Simulation summary

ωB97M-V//ωB97X-D3(BJ) run on gaseous OsF3, name: osmium trifluoride finished: Os 5d share of the extra electron's orbital in the relaxed anion = 44 %, Os 6s share of the extra electron's orbital in the relaxed anion = 24 %, F 2p share of the extra electron's orbital in the relaxed anion = 22 %, share of the extra electron's orbital in the relaxed anion that lies outside the free atoms' occupied shells = 8 %, root-mean-square radius of the extra electron's orbital in the relaxed anion = 1.6 Å
r²SCAN+rVV10 run on porous organosilicate glass (SiCOH) with a CH3:Si ratio of 2:3 (Si27C18O45H54 model), reaction Si-CH3 + HCl → Si-Cl + CH4 of one molecule with one Si-CH3 bond, pre-reaction complex at one representative 1.83 Å Si–C bond, attacked Si coordinated by 3 O and 1 C, leaving C by 3 H and 1 Si at 110°, 111° and 111° to that bond (remark: the glass is a bond-switching model) finished: distance from the attacked Si to the leaving C = 1.83 Å, distance from the attacked Si to the molecule's Cl = 6.19 Å, distance from the molecule's Cl to the transferred H = 1.30 Å, distance from the leaving C to the transferred H = 4.06 Å
DFT-r2SCAN run on amorphous In-Ga-Zn-O (In:Ga:Zn = 1:2:1), O atom (bonded to 1 In and 3 Ga; 3.73 Å from the defect) at an O vacancy (charge 0; the missing O was bonded to 1 In and 2 Ga; nearest metals In at 1.6 Å, Ga at 1.7 Å, Ga at 2.1 Å, Ga at 3.5 Å and Ga at 3.7 Å) (remark: not checked against measurements; a learned potential made the glass; with the core hole its sign may differ) finished: initial-state O 1s binding-energy shift (relative to its element's mean in the defect-free film) = 0.05 eV, initial-state O 1s binding-energy shift (relative to the same atom without the defect) = 0.12 eV
transition-state theory on ωB97M-V//r²SCAN+rVV10 run on a-Si3N4 surface bearing 4.3 NH2 groups and 4.3 NH groups per nm², reaction N-H* + Mo(NtBu)2(NMe2)2 → N-Mo(NtBu)2(NMe2)* + HNMe2 (Mo(NtBu)2(NMe2)2 = bis(tert-butylimido)bis(dimethylamido)molybdenum) at a full inhibitor layer of acetylacetone (enol) (bound by Hacac + NH2* → C5H7O2* + NH3; 3.4 per nm²), lateral cell area 1.16 nm², under 10 Pa of gas (remark: not checked against measurements; crowded by its periodic images; from a constrained structure, not a true saddle; its edge-sharing tetrahedra may be unusually reactive; one patch of a glass that a learned potential made; the slab has a lower form; with estimated vibrations) finished: log10 of the rate constant of the reaction from the adsorbed state in s⁻¹ (250 °C) = -58.5
DFT-r2SCAN run on non-crystalline Ga-Zn oxide of metal composition Ga:Zn = 2:1, Ga atom (bonded to 5 O; 3.85 Å from the defect) at interstitial H (charge +1; as a hydroxyl; nearest metals Ga at 2.2 Å, Ga at 2.3 Å, Ga at 2.6 Å, Ga at 2.8 Å and Ga at 3.4 Å) (remark: such values missed their lab check; a learned potential made the glass) finished: quadrupole coupling C_Q of ⁷¹Ga = 16.4 MHz, field-gradient asymmetry η = 0.56
r²SCAN+rVV10 run on one Sn atom on a free-standing octahedral (1T) PtSe2 monolayer missing one Se atom from its upper face (remark: not checked against measurements; from below, a trap on the path costs more to leave; leaving the opening costs more) finished: barrier to pass through the sheet from where it lands (from above) = 1.79 eV, barrier to pass through the sheet from where it lands (from below) = 0.74 eV
ωB97M-V//ωB97X-D3(BJ) run on the product complex of the gas-phase abstraction ZrF4 + SiH3 → ZrF3 + SiH3F, doublet (remark: not checked against measurements) finished: enthalpy at 298 K relative to the separated reactants = -16.5 kJ/mol
non-spin-polarized r²SCAN+rVV10//rev-vdW-DF2 run on the reaction CHCHO* → HCO* + CH* on Mo(111) (remark: the same calculation in rev-vdW-DF2 missed its lab check; these minima needn't be the lowest) finished: forward barrier from the local minimum just before the transition state = 0.519 eV, reverse barrier from the local minimum just after the transition state = 0.402 eV
r²SCAN on r²SCAN+rVV10 geometries run on amorphous SiO2 with 4.1 OH groups/nm², Si atom (in C2H7OSi; bonded to O and 2 C, and to O of the surface) of the adsorbed product of the step O-SiMe2(NMe2)* + H2O → O-SiMe2(OH)* + HNMe2 (earlier: SiMe2(NMe2)2 binds at O-H and loses NMe2 as HNMe2), surface coverage 0.69 nm⁻² (remark: one small patch, and a learned potential made the glass; the surface is metastable, as it has a lower form; the product may have lower forms) finished: Bader charge of Si (ground state) = 3.01 e, Bader charge of Si (with the core hole, counting its charge) = 2.54 e, adsorbate's gain of Bader electrons with the core hole (which overstates the charge transfer) = 0.21
rev-vdW-DF2 run on AlH(CH3)F adsorbed on an aluminum-terminated γ-TiAl(110) slab (remark: this method missed its lab check) finished: adsorption energy (negative if bound) = -1.86 eV, formation energy (against Al(s), CH4(g), HF(g) and H2(g)) = -2.14 eV
r²SCAN-D4//ωB97X-D3(BJ) run on gas-phase dissociative electron attachment e⁻ + ZrH(NHMe)3 → ZrH(NHMe)2⁻ + NHMe (remark: not checked against measurements) finished: thermochemical threshold energy at 0 K = 3.75 eV
ωB97X-D3(BJ) run on gaseous SnH2(iPr)⁻, singlet, anion of: dihydrido(isopropyl)tin finished: Sn-H distance (center to ligand) = 1.798 Å, Sn-C distance (center to ligand) = 2.238 Å, C-Sn-H angle = 94 degrees, H-Sn-H angle = 93 degrees
HSE06 on r²SCAN geometries run on glassy InGaZnO4, O atom (bonded to 2 In and 1 Zn; 2.93 Å from the defect) at an O vacancy (charge +2; the missing O was bonded to 1 Ga and 3 Zn; nearest metals Zn at 2.1 Å, Zn at 2.6 Å, Zn at 2.7 Å, Ga at 2.9 Å and In at 3.5 Å) (remark: such values missed their lab check; a learned potential made the glass) finished: quadrupole coupling C_Q of ¹⁷O = 6.78 MHz
r²SCAN-D4/SMD//B3LYP-D4 run on Si-N bond breaking by aqueous NH4⁺/HF2⁻ etchant in the Si nitride model cluster SiF3-N(SiH3)2, 1 M pre-complexed etchant, +3 explicit H2O, associative route, alternative to the lowest route found (remark: this method missed its lab check; rough, as a constrained structure stands in for a saddle; ωB97M-V's Si-N barriers are far below those from measured etch rates) finished: Gibbs energy barrier at 25 °C (largest rise from the reactants or any minimum reached first) = 29.5 kJ/mol
CCSD(T)//ωB97X-D3(BJ) run on dissociative electron capture by gaseous WH2Cl4 to give WHCl4 + H⁻ (remark: not checked against measurements) finished: thermochemical threshold energy at 0 K = 1.30 eV
r²SCAN+rVV10//rev-vdW-DF2 run on the reaction AlCpCl* → Al(Cp)* + Cl* on Al/Rh-terminated RhAl(110) (remark: the same calculation in rev-vdW-DF2 missed its lab check) finished: activation barrier from the adsorbed reactant = 0.82 eV
harmonic transition-state theory on r²SCAN+rVV10//rev-vdW-DF2 run on the reaction MoOCl4* + SiCl3* → MoOCl3* + SiCl4* on Si-terminated hexagonal MoSi2(10-11) (remark: the same calculation in rev-vdW-DF2 missed its lab check on barriers; further bonds break past the saddle) finished: log10 of the forward rate constant in s⁻¹ (200 °C, per site at unit coverages) = 2.0, log10 of the forward rate constant in s⁻¹ (300 °C, per site at unit coverages) = 4.0, log10 of the forward rate constant in s⁻¹ (400 °C, per site at unit coverages) = 5.4, log10 of the backward rate constant in s⁻¹ (300 °C, per site at unit coverages) = 4.7
DFT-r2SCAN run on N-substituted 4H-SiC (P63mc, 6.25% of C atoms replaced, dopant density 3.0×10²¹ cm⁻³), neutral impurity under periodic boundary conditions, cubic-like (k) site surrounded by 4 Si, site-symmetry group 3m, cell held at the undoped r2SCAN lattice, without spin-orbit coupling (remark: not checked against measurements; another form is close in energy, and other methods may prefer it; the conduction band edge is ill-defined) finished: shift on doping of the lowest level into which the conduction band edge splits = -0.857 eV, spectral weight of the lowest level into which the conduction band edge splits = 25 %, shift on doping of the second-lowest level into which the conduction band edge splits = -0.024 eV, spectral weight of the second-lowest level into which the conduction band edge splits = 63 %, shift on doping of the third-lowest level into which the conduction band edge splits = 0.149 eV, spectral weight of the third-lowest level into which the conduction band edge splits = 8 %
BEEF-vdW on rev-vdW-DF2 geometries run on bare anatase TiO2(101), ordered monolayer of the thiol C12H23F3S (R-SH → RS* + H*, R = 12,12,12-trifluorododecyl, H* on a surface anion) (remark: this kind of calculation missed its lab check; at one density or more, protons moved, so the layer isn't quite the equation's product) finished: packing density with the lowest energy per molecule (out of 2.58, 3.45 and 3.88) = 2.58 molecules/nm²
ωB97X-D3(BJ) run on gaseous Cu(OAc), name: (acetato)copper finished: Hirshfeld charge on the Cu atom = 0.48 e, Hirshfeld charge on the acetato ligand = -0.49 e
DD-r²SCAN run on monoclinic HfO2 [No. 14], interstitial molybdenum atom, total magnetic moment 0 μB for q = 0 and 1 μB for q = -1, metastable configuration at q = 0 finished: transition level above valence band (0/-1) = 5.28 eV, transition level below conduction band (0/-1) = 1.30 eV
r²SCAN+rVV10 run on bare W(110), reaction Hf(NMe2)4 → C8H23HfN4* + H* (by C-H scission; Hf(NMe2)4 = tetrakis(dimethylamido)hafnium) at a full inhibitor layer of methanesulfonic acid (bound by MeSO3H → CH3SO3* + ½ H2; 6.1 per nm²), less one molecule per cell,, 1.48 nm² cell (remark: not checked against measurements; a product has no bond to the surface, and might desorb; the inhibitors move aside, over an unknown barrier) finished: reaction energy (from the separated reactants to the adsorbed products) = -0.18 eV
HSE06+D3(BJ) run on an O vacancy near the interface of amorphous HfO2 on monolayer MoS2, 3.1 Å into the amorphous HfO2 from interface 1, at a site bonded to 3 Hf (remark: one site in one model) finished: net spin moment (charge state +2) = 0.00 μB, shortest distance across the vacancy, Hf-Hf (charge state +2) = 3.40 Å
PBE0-D3(BJ) run on gaseous La(vinyl)3 finished: dipole moment = 2.37 D, HOMO energy = -6.38 eV, calculated HOMO-LUMO gap = 5.00 eV, zero-point energy = 312.8 kJ/mol, standard entropy at 298 K = 447 J/(mol K), harmonic wavenumber of the strongest infrared band = 2843 cm-1
r²SCAN with semicore states run on amorphous In-Ga-Zn-O (In:Ga:Zn = 3:1:1), O atom (bonded to 4 In at 2.09 to 2.33 Å), defect-free, melt-quenched sample 3 (remark: such values missed their lab check; a learned potential made the glass) finished: quadrupole coupling C_Q of ¹⁷O = -1.91 MHz
ωB97M-V/SMD//B3LYP-D4 run on hydrolysis of the Ga–As bond in the GaAs cluster model Ga(OH)2(H2O)-AsH2 by H2O in aqueous solution, hydrolysis in pure water, 4 additional explicit water molecules (remark: this method missed its lab check; the metal has fewer neighbors than in many solids, so may react far more easily than its film; the metal may hold too few waters; ωB97M-V's barriers on metals are below measured ones) finished: Gibbs energy barrier at 25 °C (largest rise from the reactants or any minimum reached first) = 81.2 kJ/mol, log10 of the Eyring rate per bond in s⁻¹ (25 °C, in pure water) = -1.4
DFT-r2SCAN run on wurtzite AlN [P63mc], Ca on Al's site, in its lowest form at each charge (remark: not checked against measurements) finished: relaxation volume (charge -1, Fermi level at the valence band top) = 12.6 Å³, relaxation volume (charge -1, Fermi level at the conduction band bottom) = 5.8 Å³, slope of the formation energy with tensile biaxial strain in the (001) plane (charge -1, Fermi level at the valence band top) = -395 meV/%, slope of the formation energy with tensile strain under uniaxial stress along [100] (charge -1, Fermi level at the valence band top) = -141 meV/%
DFT-r2SCAN run on Cu [No. 225], constant hydrostatic P = −2 GPa, tension ∥ [111], other σij relaxed, σ and ε referenced to the state under P alone (remark: past the first instability in r2SCAN) finished: true tensile stress (at 22.5% tensile strain) = 22.2 GPa, true tensile stress (at 25% tensile strain) = 21.8 GPa, true tensile stress (at 27.5% tensile strain) = 21.3 GPa
DFT (LDA) run on perovskite modification of PbTiO3, (001)-oriented film under -1% biaxial strain, space group P4mm, pseudocubic axes with a ≤ b, single domain, 0 K, constant strain (remark: the same calculation in r2SCAN+rVV10 missed its lab check; functionals give different space groups; the cell is polar, so this may be a frozen ferroelectric's response; r2SCAN+rVV10 missed a lab check of how strain shifts anatase's soft mode) finished: polarization induced by 1 MV/cm (normal to the film, in the softer sense) = 3.19 μC/cm², energy density stored at 1 MV/cm (normal to the film, in the softer sense) = 1.61 J/cm³
r²SCAN+rVV10 run on polar orthorhombic (Pca21) ZrO2 with Ce on 6.25% of the cation sites, (111) film at +2% biaxial strain, one quasi-random Zr30Ce2O64 cell, uniform polarization reversal with oxygen crossing the cation planes, through Pbcm finished: volume per cation site (at the transition state) = 34.54 Å³, calculated band gap (at the transition state) = 2.29 eV
r²SCAN-D4//PBE0-D3(BJ) run on gas-phase reaction [CoI2]2 → 2 CoI2 (remark: not checked against measurements; a ground state's spin is unsure; spin-orbit coupling is treated only roughly) finished: dissociation enthalpy at 298 K = 136.4 kJ/mol
HSE06//r²SCAN+rVV10 run on fluorinated (110) surface of rutile SnO2, with initial terminal and bridging F coverages of 4.7 and 4.7 nm⁻², respectively, after substituting 2 F for each of 2.3 O per nm², removal of one surface atom as SnF4(g), periodic surface cell, 1.29 nm² in area (remark: not checked against measurements; a rebuilt layer, which a real surface needn't reach; an upper bound; sensitive to the slab's thickness) finished: removal energy (at the easiest site found, with any ligands taken from the surface) = 1.61 eV